Simulation summary

## tetragonal Rb4OF2 (space group I4/mmm)
r2SCAN meta-GGA results
mass per unit volume: 4.10 g/cm3
ΔE vs. competing phases: 62 meV atom⁻¹

## ZnMoN2 (space group P63mc)
r2SCAN meta-GGA results
atomic volume: 10.5 Å3/atom

## LaAl (space group Cmcm)
phonons alone in PBEsol, at 300 K results
electron λ_mfp(300 K): 6.7 nm

## rhombohedral SrCaAg2I6 (space group R-3), temperature: 300
self-consistent phonons (a learned potential corrected by PBEsol, on DFT's structure as the potential relaxed it when warm) results
lowest static phonon frequency in the supercell at room temperature from SCPH with a PBEsol-corrected machine-learning potential: -6 1/cm
static-limit frequency of the softest cell-doubling zone-boundary mode at room temperature from SCPH with a PBEsol-corrected interatomic potential: -4 1/cm
static frequency of the lowest zone-centre optic mode at room temperature from SCPH using a potential corrected to PBEsol: -6 1/cm
degree of anharmonicity σ at room temperature from SCPH, as relaxed with a machine-learning potential corrected to PBEsol: 0.61
volume per atom at room temperature (SCPH, PBEsol-corrected ML potential): 39.24 Å3/atom
vibrational free energy at room temperature (SCPH, PBEsol-corrected ML potential): -100.0 meV atom⁻¹

## Pd5CdAs (space group P4/mmm)
r2SCAN+rVV10 results
mass per unit volume: 10.63 g/cm3
ΔE vs. competing phases: 75 meV atom⁻¹
cohesive energy (E_coh): 4.14 eV per atom
DOS at EF: 0.36 per eV per atom

## monoclinic LaBiO2Br2 (space group P21/m)
r2SCAN meta-GGA results
high-frequency dielectric constant: 4.89

## orthorhombic CaCo2PtO6 (space group Cmmm)
r2SCAN meta-GGA results
highest magnetic moment on any atom: 0.47 Bohr magnetons
saturation magnetization: 0.19 T
magnitude of the spin polarisation P at the Fermi energy: 91 %
energy by which FM order is favored over the best competing order: 19 meV per magnetic atom

## tetragonal HoThSbO2 (space group P4/mmm)
r2SCAN meta-GGA results
mass per unit volume: 9.30 g/cm3